DFT results

M-YTaO4 (No. 15) by MACE-MPA-0 (machine-learned potential) => total energy with respect to the P-4m2 structure -227.8 meV per atom